DFT results

ordered AlSb0.5As0.5 (space group #122) | r2SCAN+rVV10 | E_f: -0.40 eV/atom
La2Hg3Sn3 (space group #47) | r2SCAN+rVV10 | E_f: -0.58 eV/atom